Calculated properties

compound  functional  remark  dissociation energy D_0 [eV]
gas-phase reaction Fe(CO)2(NO)⁻ → Fe(CO)(NO)⁻ + CO  ωB97M-V//ωB97X-D3(BJ)  not checked against measurements; a ground state's spin is unsure; spin-contaminated  1.53